Simulation summary

When the (010) surface of Rb2CaSn2Se4 in C2/m (6.2 Å film) is calculated with HSE12 (remark: doubtful: the cell's symmetry or starting geometry may have kept it from a lower structure), the conduction band minimum below the vacuum level is 2.52 eV. When the (10-10) surface of MgPb2Se3 in P-3m1 (10.8 Å film) is calculated with HSE06, the conduction band minimum below the vacuum level is 3.59 eV.